First-principles data

CoNiTiZn in F-43m, Co-site Ir (Ir<sub>Co</sub>), sublattice concentration 1/8 | PBEsol (remark: doubtful) | total magnetic moment per cell: 0.666 Bohr magnetons | max. atomic spin moment m<sub>s</sub>: 0.162 Bohr magnetons
RhYZn<sub>4</sub> in F-43m, Y-site Hf (Hf<sub>Y</sub>), sublattice concentration 1/4 | PBEsol (remark: doubtful) | total magnetic moment per cell: 0.172 Bohr magnetons | max. atomic spin moment m<sub>s</sub>: 0.025 Bohr magnetons
FeNb<sub>2</sub>PtSn<sub>2</sub> in I-42d, neutral vacant Nb site (Va<sub>Nb</sub>), periodic cell with 24 atoms | r2SCAN | total magnetic moment per cell: 5 Bohr magnetons | max. atomic spin moment m<sub>s</sub>: 2.160 Bohr magnetons
CF<sub>2</sub>N<sub>2</sub>Sr<sub>2</sub> in P-3m1, F-site S (S<sub>F</sub>), sublattice concentration 1/8 | r2SCAN | total magnetic moment per cell: 1 Bohr magnetons | max. atomic spin moment m<sub>s</sub>: 0.470 Bohr magnetons
AlSb (aluminum antimonide), Al-site Ge (Ge<sub>Al</sub>), sublattice concentration 1/27 | PBEsol (remark: doubtful) | total magnetic moment per cell: 0.206 Bohr magnetons | max. atomic spin moment m<sub>s</sub>: 0.023 Bohr magnetons
Cl<sub>3</sub>HRb<sub>4</sub> in Cmmm, Cl-site Te (Te<sub>Cl</sub>) (site 1 of 2), sublattice concentration 1/12 | vdW-DF-cx | total magnetic moment per cell: 1 Bohr magnetons | max. atomic spin moment m<sub>s</sub>: 0.695 Bohr magnetons
LaPd<sub>9</sub>Y<sub>2</sub> in P4/mmm, Pd-site Ni (Ni<sub>Pd</sub>) (site 2 of 4), sublattice concentration 1/18 | PBEsol (remark: doubtful) | total magnetic moment per cell: 0.279 Bohr magnetons | max. atomic spin moment m<sub>s</sub>: 0.174 Bohr magnetons
IORb<sub>3</sub> in Pm-3m, I-site Se (Se<sub>I</sub>), sublattice concentration 1/8 | r2SCAN | total magnetic moment per cell: 1 Bohr magnetons | max. atomic spin moment m<sub>s</sub>: 0.139 Bohr magnetons
HgO<sub>2</sub>Rb<sub>2</sub> in I4/mmm, Hg-site Li (Li<sub>Hg</sub>), sublattice concentration 1/9 | r2SCAN+rVV10 | total magnetic moment per cell: 1 Bohr magnetons | max. atomic spin moment m<sub>s</sub>: 0.390 Bohr magnetons
Al<sub>5</sub>GaN<sub>5</sub>P in Cm, N-site C (C<sub>N</sub>) (site 2 of 5), sublattice concentration 1/15 | r2SCAN (remark: doubtful) | total magnetic moment per cell: 0.333 Bohr magnetons | max. atomic spin moment m<sub>s</sub>: 0.050 Bohr magnetons
8H-silicon carbide, Si-site Cd (Cd<sub>Si</sub>) (site 3 of 4), with 3.12% cadmium | PBEsol (remark: doubtful: the moment doesn't fit the electron count, so bands are partly filled on this k-mesh) | total magnetic moment per cell: 0.625 Bohr magnetons | max. atomic spin moment m<sub>s</sub>: 0.048 Bohr magnetons
Al<sub>2</sub>As<sub>2</sub>Cs<sub>2</sub>O<sub>9</sub> in P-1, As-site Sn (Sn<sub>As</sub>), sublattice concentration 1/8 | PBEsol | total magnetic moment per cell: 0.999 Bohr magnetons | max. atomic spin moment m<sub>s</sub>: 0.581 Bohr magnetons
kesterite-type copper zinc germanium sulfide, Ge-site Ta (Ta<sub>Ge</sub>), sublattice concentration 1/4 | TASK | total magnetic moment per cell: 1 Bohr magnetons | max. atomic spin moment m<sub>s</sub>: 0.744 Bohr magnetons
zircon-type scandium vanadate, vanadium-site Zn (Zn<sub>V</sub>), sublattice concentration 1/6 | PBEsol+SOC | total magnetic moment per cell: 2.998 Bohr magnetons | max. atomic spin moment m<sub>s</sub>: 0.474 Bohr magnetons | largest orbital moment magnitude on any atom: 0.010 Bohr magnetons
OsRuTe<sub>4</sub> in P2/m, neutral antisite Te on the Os sublattice (Te<sub>Os</sub>), periodic cell with 24 atoms | PBEsol (remark: doubtful) | total magnetic moment per cell: 0.282 Bohr magnetons | max. atomic spin moment m<sub>s</sub>: 0.041 Bohr magnetons
indium vanadate-I, In-site Te (Te<sub>In</sub>) (site 1 of 2), with 12.5% tellurium | BEEF-vdW | total magnetic moment per cell: 1.002 Bohr magnetons | max. atomic spin moment m<sub>s</sub>: 0.312 Bohr magnetons
As<sub>2</sub>Rb<sub>2</sub>V in Ibam, vanadium-site Ta (Ta<sub>V</sub>), sublattice concentration 1/6 | PBEsol (remark: doubtful: it relaxed to a cell whose proportions differ from the given one's by over 8%) | total magnetic moment per cell: 6 Bohr magnetons | max. atomic spin moment m<sub>s</sub>: 1.325 Bohr magnetons
Al<sub>5</sub>As<sub>3</sub>InSb<sub>3</sub> in P3m1, neutral antisite Al on the Sb sublattice (Al<sub>Sb</sub>) (site 3 of 3), periodic cell with 36 atoms | PBEsol (remark: doubtful: the moment doesn't fit the electron count, so bands are partly filled on this k-mesh) | total magnetic moment per cell: 0.667 Bohr magnetons | max. atomic spin moment m<sub>s</sub>: 0.048 Bohr magnetons
I<sub>3</sub>Li<sub>2</sub>Tl in P-4m2, Tl-site Cd (Cd<sub>Tl</sub>), sublattice concentration 1/4 | LDA (remark: doubtful) | total magnetic moment per cell: 0.000 Bohr magnetons | max. atomic spin moment m<sub>s</sub>: 0.000 Bohr magnetons
Ba<sub>3</sub>S<sub>4</sub>Sn in Pmm2, neutral vacant S site (Va<sub>S</sub>) (next to 6 Ba), periodic cell with 32 atoms | r2SCAN+D3(BJ)-ATM (remark: doubtful: the moment doesn't fit the electron count, so bands are partly filled on this k-mesh) | total magnetic moment per cell: 0.952 Bohr magnetons | max. atomic spin moment m<sub>s</sub>: 0.025 Bohr magnetons
NiO<sub>6</sub>RaSrW in F-43m, O-site N (N<sub>O</sub>), sublattice concentration 1/24 | r2SCAN+rVV10 (remark: not the ground state; doubtful: the moment doesn't fit the electron count, so bands are partly filled on this k-mesh) | total magnetic moment per cell: 7.667 Bohr magnetons | max. atomic spin moment m<sub>s</sub>: 1.738 Bohr magnetons
GaAlB2N4 in P3m1, Pb substituting for Ga (site 2 of 2), 12.5% Pb | PBEsol | total magnetic moment per cell: 0.997 Bohr magnetons | max. atomic spin moment m<sub>s</sub>: 0.269 Bohr magnetons
CaGeO<sub>3</sub> (calcium metagermanate) in C2/c, neutral vacant Ca site (Va<sub>Ca</sub>) (site 2 of 2), periodic cell with 40 atoms | r2SCAN | total magnetic moment per cell: 2 Bohr magnetons | max. atomic spin moment m<sub>s</sub>: 0.658 Bohr magnetons
CrCsTe<sub>2</sub> in R3m, neutral interstitial F (F<sub>i</sub>), periodic cell with 28 atoms | MS-B86bl | total magnetic moment per cell: 20.01 Bohr magnetons | max. atomic spin moment m<sub>s</sub>: 3.300 Bohr magnetons
perovskite gadolinium indate, neutral vacant Gd site (Va<sub>Gd</sub>), periodic cell with 40 atoms | TASK | total magnetic moment per cell: 52 Bohr magnetons | max. atomic spin moment m<sub>s</sub>: 6.752 Bohr magnetons
orthorhombic perovskite zinc metagermanate, Ge-site Ga (Ga<sub>Ge</sub>), sublattice concentration 1/8 | mBEEF | total magnetic moment per cell: 0.939 Bohr magnetons | max. atomic spin moment m<sub>s</sub>: 0.054 Bohr magnetons
B<sub>2</sub>Ba<sub>2</sub>O<sub>6</sub>Sr in R-3m, Sr-site Y (Y<sub>Sr</sub>), sublattice concentration 1/4 | r2SCAN (remark: doubtful) | total magnetic moment per cell: 0.411 Bohr magnetons | max. atomic spin moment m<sub>s</sub>: 0.016 Bohr magnetons
Cd<sub>3</sub>HgTe<sub>7</sub>Zn<sub>3</sub> in Cm, Zn-site Mn (Mn<sub>Zn</sub>) (site 2 of 3), sublattice concentration 1/9 | r2SCAN+rVV10 | total magnetic moment per cell: 5 Bohr magnetons | max. atomic spin moment m<sub>s</sub>: 4.491 Bohr magnetons
MoS<sub>3</sub>SeW, S-site As (As<sub>S</sub>) (site 2 of 3) in a sheet, with 8.33% arsenic | HSE06 (remark: doubtful) | total magnetic moment per cell: 0.000 Bohr magnetons | max. atomic spin moment m<sub>s</sub>: 0.000 Bohr magnetons
Ge<sub>2</sub>MnOS<sub>6</sub>Sr<sub>2</sub> in P-42<sub>1</sub>m, Ge-site Sb (Sb<sub>Ge</sub>), sublattice concentration 1/8 | r2SCAN (remark: not the ground state; doubtful) | total magnetic moment per cell: 21 Bohr magnetons
HgK<sub>2</sub>Te<sub>2</sub> in Ibam, Te-site Sb (Sb<sub>Te</sub>), sublattice concentration 1/12 | PBEsol | total magnetic moment per cell: 1 Bohr magnetons | max. atomic spin moment m<sub>s</sub>: 0.342 Bohr magnetons
Br<sub>2</sub>Cl<sub>2</sub>W in Immm, neutral vacant Br site (Va<sub>Br</sub>) (site 1 of 2), periodic cell with 30 atoms | r2SCAN (remark: doubtful) | total magnetic moment per cell: 0.997 Bohr magnetons | max. atomic spin moment m<sub>s</sub>: 0.192 Bohr magnetons